{"formula": "Ca2Pd6Sb", "sg": "Fm-3m", "case": "(110) surface", "xc": "r2SCAN", "surface formation energy [J m⁻²]": 1.10}
{"formula": "Li3Nd3Mo2O12", "sg": "Ia-3d", "case": "(110) surface", "xc": "r2SCAN", "surface formation energy [J m⁻²]": 0.95}
{"formula": "RbFe2P2", "sg": "I4/mmm", "case": "(001) surface", "xc": "r2SCAN", "surface formation energy [J m⁻²]": 0.38}
{"formula": "NiTi2O5", "sg": "Cmcm", "case": "(023) surface", "xc": "r2SCAN", "surface formation energy [J m⁻²]": 0.87}